compound; symmetry; case; method; result
Al3GaS4; I422; at 3 GPa; PBEsol; volume per atom 18.4 Å³ per atom
tetragonal copper(II) sulfide; #131; ε = +1.6% along [100], all other strain components zero; MACE-MPA-0 (machine-learned potential); "strain energy Es 1.368 meV atom⁻¹; uniaxial stress (+ tensile, − compressive) 1.503 GPa"
monoclinic Zn2GaAl3O8; #8; ε = -3% along [001], all other strain components zero; SevenNet-l3i5 (machine-learned potential); "strain energy Es 8.331 meV atom⁻¹; uniaxial stress (+ tensile, − compressive) -8.837 GPa"
monoclinic Mg5AgAuZn5; #6; (010)-plane biaxial strain: -0.5%; PET-MAD-S 1.6 (machine-learned potential); volume per atom 17.8 Å³ per atom
Bi5SbS6; P3m1; -; LDA; average DOS within approximately ±0.4 eV of the Fermi level 0.136 states/eV per atom
monoclinic SiGe3O8; #5; (010)-plane biaxial strain: -2.4%; GLLB-SC; electron band mass 0.57 m₀
KCuMoN2; P-4m2; -; PBE; theoretical energy band gap 0.00 eV
cubic ThNi2; #227; -; r²SCAN; bulk elastic modulus 140 GPa